Formula; Case; Theory; Remark; Result
amorphous InGaZnO_x (In/Ga/Zn molar ratio 3/2/1); "O atom (bonded to 4 In; 3.27 Å from the defect) at an O vacancy (charge +2; the missing O was bonded to 2 In, 1 Ga and 1 Zn; nearest metals Zn at 2.5 Å, In at 2.8 Å, Ga at 2.8 Å, In at 3.3 Å and In at 3.5 Å)"; LAK on r²SCAN geometries; "such values missed their lab check; a learned potential made the glass; includes a lasting rearrangement of the glass"; nuclear quadrupole coupling constant C_Q of ¹⁷O 2.01 MHz
MoOBr₄(ads) → MoBr₄(ads) + O(ads) on Si-terminated tetragonal MoSi₂(112); -; r²SCAN+rVV10//rev-vdW-DF2; "this method puts whole depositions too far uphill; the surface itself rearranges"; reaction energy E_rxn, non-interacting separate adsorbates -0.18 eV
interstitially incorporated Mo in H-containing amorphous SiBCN (8% H); ensemble mean over amorphous models, lowest-energy site in each; r²SCAN+rVV10 on r²SCAN geometries; "not checked against measurements; the glass is a bond-switching model; the guest binds to a flaw of the glass in some cells; charge or spin leaves the guest in some cells"; E(+1/+2) - E_VBM 0.15 eV
the reaction HCN* → CH* + N* on Ni/Si-terminated NiSi(010) (axes b < a < c); -; optB88-vdW//rev-vdW-DF2; the same calculation in rev-vdW-DF2 missed its lab check; "activation energy (Ea) relative to the adsorbed reactant state 1.10 eV; saddle-point energy with respect to the gaseous reactant -0.65 eV"